Computed values

Crystal	Case	Functional	Remark	Segregation energy from an interstitial site in bulk Ru (negative if bound) (most stable site) [eV]
N at the (20-21)[1-210] symmetric tilt grain boundary in hcp Ru	one solute atom per 0.72 nm²	RPBE	the same calculation in r2SCAN missed its lab check	-1.16